Within DFT (LDA), the (100) facet of AgCd2GaSe4 (No. 121) (film 9.0 angstroms in thickness) is found to have an electron affinity of 5.0 eV.

Within SCAN+rVV10, a two-dimensional crystal of scandium oxybromide (ScOBr) (No. 59) (1L) is found to have an electron affinity of 3.8 eV.

The (010) facet of Zn4SSe3 (No. 8) (film 9.8 angstroms in thickness) was studied in BEEF-vdW, where its electron affinity equals 4.1 eV.

A sheet of PbCdBr2I2 (C2/m) (3 layers) was studied in r2SCAN+D3(BJ), where its electron affinity equals 3.7 eV.

The (100) facet of GaAlN2 (No. 29) (film 5.4 angstroms in thickness) was studied in DFT-r2SCAN, where its electron affinity equals 3.2 eV.

The (100) facet of Cs2IrClBr5 (No. 107) (film 14.7 angstroms in thickness) was studied in r2SCAN+D3(BJ)-ATM, where its electron affinity equals 6.0 eV.

Within r2SCAN+D3(BJ)+SOC, a two-dimensional crystal of Sn4PtS9Se (No. 8) (2-layer) (remark: doubtful) is found to have an electron affinity of 5.0 eV.

Within r2SCAN+rVV10, a two-dimensional crystal of Bi2Sb2STe5 (No. 10) (1L) is found to have an electron affinity of 4.4 eV.

The (001) surface of PdAsS (P213) (11.8 Å film) was studied in DFT-HSE06 (remark: doubtful: this k-mesh is coarse for a metal), where its electron affinity equals 5.1 eV.

A two-dimensional crystal of Mo2SSeTe2 was studied in r2SCAN+D3(BJ) (remark: doubtful), where its electron affinity equals 4.0 eV.

A (11-20)-oriented film of FrLuSe2 (thickness: approx. 8 Å, indexing: ordered cell, substitution: Tl for outermost Fr) was studied in DFT-HSE06, where its electron affinity equals 3.2 eV.

Within rev-vdW-DF2, a two-dimensional crystal of RaGa2Br6 (No. 146) (1L) is found to have an electron affinity of 3.6 eV.

Within DFT-r2SCAN, the (001) facet of orthorhombic yttrium chromite (film 5.2 angstroms in thickness) (remark: not the ground state) is found to have an electron affinity of 3.3 eV.

A two-dimensional crystal of SnGeSe4 was studied in DFT-HSE06, where its electron affinity equals 5.4 eV.

The (11-20) facet of potassium calcium bromide (KCaBr3) (No. 148) (film 7.6 angstroms in thickness) was studied in DFT-PBEsol, where its electron affinity equals 2.4 eV.

The (110) facet of AgHS (No. 40) (film 6.5 angstroms in thickness) was studied in HSE12s, where its electron affinity equals 3.0 eV.